| Crystal | Case | Method | Remark | Result |
|---|---|---|---|---|
| step in which adsorbed RhCl(CO)2 and adsorbed O react to give adsorbed RhCl(CO) and adsorbed CO2 on Rh(100) | - | harmonic transition-state theory on r²SCAN+rVV10//rev-vdW-DF2 | the same calculation in rev-vdW-DF2 missed its lab check on barriers; the saddle is only one stage's, and another may be higher; a lower path, on which other bonds change too, may exist; DFT didn't follow the whole path | log10 of the forward rate coefficient in s⁻¹ per surface site at 200 °C, for unit coverages of the reactants -2.4; log10 of the forward rate coefficient in s⁻¹ per surface site at 300 °C, for unit coverages of the reactants 0.3; log10 of the forward rate coefficient in s⁻¹ per surface site at 400 °C, for unit coverages of the reactants 2.1; log10 of the site-normalized backward rate constant in s⁻¹ at unit coverages, 300 °C 4.3 |
| reaction TiCpCl3* → TiCl3* + (Cp)* on Al-terminated γ-TiAl(110) precovered with 7.3 Cl per nm² | slab area 1.37 × 10⁻¹⁴ cm² per cell | harmonic transition-state theory on RPBE//rev-vdW-DF2 | the surface itself rearranges; the program warned about an electronic state; counts from the reactant's rearranged layer; the search may have missed a lower arrangement of the layer; may include a further rebuilding of the surface; the layer is metastable; a lower path may have been missed; only an estimate, as no saddle converged; may be too fast, as any rise to the separated fragments isn't counted | log10 of the probability of reaction per impinging gas molecule at 300 °C, provided the layer does not block it -31.7 |